DFT results

Ag3Pd (Pm-3m), (111) surface, 7.1 Å film
functional: RPBE
remark: doubtful: it includes the strain energy of another functional's geometry
E$_{surf}$: 0.77 J m⁻²

cubic plumbous fluoride, Sb substitutional on Pb (SbPb), 1/8 substitution
functional: GGA-PBEsol
energy of substitution: 2.50 eV

beta-InSe (P63/mmc), sheet, 1 layer
functional: PBE+D3(BJ)
average nearest-neighbor distance ⟨d$_{NN}$⟩: 2.663 Å
geometric thickness (center to center of the outermost atoms): 5.391 Å
lattice parameter along the a axis: 4.027 Å

GaInNAs (No. 160)
functional: LDA
volume: 18.3 Å³ per atom

Cs2KRbS6 (Cm)
functional: SevenNet-l3i5 (machine-learned potential)
enthalpy of formation: -0.83 eV per atom

body-centered cubic molybdenum, (111) face, slab thickness = 10.0 Å
functional: CHGNet 0.3.0 (machine-learned potential)
E$_{surf}$: 2.40 J m⁻²
lab value: Mo (bcc, Im-3m): mean surface energy = 2.2 J/m²

MgCd2Te3 (P3m1), (11-20) surface, 9.3 Å film
functional: GGA-PBE
theoretical energy gap: 1.68 eV

gamma-pentatantalum trisilicide, Nb substitutional on Ta (NbTa) (8-fold site), 1/20 substitution
functional: revTPSS
density of states within about 0.4 eV of the Fermi energy: 0.613 states/eV per atom

TiWC$_2$ (No. 166), (10$\bar{1}$0) face, slab thickness = 5.3 Å
functional: GGA-PBE
E$_{surf}$: 3.11 J m⁻²

BN (boron nitride) (No. 187), 2D slab, thickness of 2 layers
functional: rev-vdW-DF2
cleavage energy: 0.38 J m⁻²

Ga$_2$In$_2$Se$_3$Te (No. 1), neutral Se-on-Te antisite defect (SeTe), +1% biaxial strain in the (100) plane of the ordered structure, 32-atom supercell
functional: PBE+D3(BJ)
average outward displacement of the defect's nearest neighbors: -0.071 Å
displacement d$_{max}$ of the most displaced host atom: 0.087 Å

bcc elemental tantalum, (111) face, slab thickness = 22.0 Å
functional: EAM (force field)
E$_{surf}$: 2.53 J m⁻²
lab value: Ta (Im-3m): mean surface energy = 2.5 J/m² (solid-vapor, at the melting point)

InNi$_2$YLu (No. 38), (010) face, slab thickness = 5.7 Å
functional: GGA-PBEsol
electron work function: 3.71 eV

BeF2 (P6222)
functional: GLLB-SC
remark: doubtful
orientationally averaged effective hole mass (harmonic average): 7.330 m0

ZnCd$_2$Te$_3$ (No. 44), (100) face, slab thickness = 4.5 Å
functional: GGA-PBEsol
ionization potential: 5.36 eV

stannite SnHgCu$_2$Se$_4$
functional: GGA-PBEsol
lattice parameter along the a axis: 5.824 Å
c-axis length: 11.42 Å
lab value: a = 5.814 Å (tetragonal)

face-centered cubic metallic silver, (001) face, slab thickness = 12.4 Å
functional: GGA-PBE
electron work function: 4.26 eV
lab value: work function = 4.64 eV (fcc, single crystal, (001) face)

GaAl$_2$LaO$_6$ (No. 146)
functional: GGA-PBEsol
lattice parameter along the a axis: 5.176 Å
c-axis length: 13.42 Å
calculated density: 5.736 g/cc
average nearest-neighbor distance ⟨d$_{NN}$⟩: 1.958 Å
average nearest-neighbor distance around Al (CN = 6): 1.950 Å

Cu2ZnSnS4 (I-42m), P substituting for S, 1 in 16
functional: r²SCAN
theoretical largest spacing between adjacent energy levels near the Fermi level: 0.267 eV
theoretical energy of the lowest unoccupied state relative to the highest occupied state: 0.000 eV

MoCo3 (Pm-3m), (111) surface, 8.2 Å film
functional: GGA-PBE
remark: doubtful: it includes the strain energy of another functional's geometry
E$_{surf}$: 2.47 J m⁻²

Au4NI (I-4m2), (100) surface, 7.2 Å film
functional: r²SCAN
average nearest-neighbor distance ⟨d$_{NN}$⟩: 2.174 Å
vertical distance between the film's topmost and bottommost nuclei: 7.249 Å
minimum distance between any two atoms: 2.049 Å

1T-MnLi$_2$O$_2$, N substitutional on O (NO), 25% N-doped
functional: GGA-PBE
M$_{tot}$ per cell: 9 μB
maximum local spin moment: 4.260 μB

fluorite-type platinum dialuminide (No. 225)
functional: GGA-PBE
density of states within about 0.4 eV of the Fermi energy: 0.396 states/eV per atom

pyrite-type nickel diarsenide (No. 205), (001) face, slab thickness = 11.6 Å
functional: GGA-PBE
electron work function: 4.71 eV